DFT results

DFT (r2SCAN) run on orthorhombic IrSr4 (space group Fdd2, no. 43) (remark: metallic, and in good metals electrons carry most of the heat) finished: bulk over shear modulus = 1.83, longitudinal sound speed = 2.73 km/s, transverse sound speed = 1.54 km/s, mean sound speed = 1.71 km/s, Debye temperature = 143 K, minimum lattice thermal conductivity = 0.26 W/(m K)
DFT (r2SCAN) run on rhombohedral Ag5Mg12Ba2 (space group R-3m, no. 166) finished: plasma frequency = 3.41 eV, rms Fermi velocity = 4.75 ×10⁵ m/s, resistivity times mean free path = 22.6 ×10⁻¹⁶ Ω m², lowest plasma frequency = 3.08 eV, highest plasma frequency = 3.98 eV, resistivity times mean free path along best axis = 17.5 ×10⁻¹⁶ Ω m²
DFT (r2SCAN) run on tetragonal Rh6TiSc (space group P4/mmm, no. 123) finished: interband ε2 (0.5 eV) = 49, interband ε2 (0.75 eV) = 43, interband ε2 (1 eV) = 69, interband ε2 (1.25 eV) = 65, interband ε2 (1.5 eV) = 45, interband ε2 (2 eV) = 30
DFT (r2SCAN) run on hexagonal Zn3Fe2Zr3 (space group P-62m, no. 189) finished: mean spins with what they induce (Fe) = 1.58 μB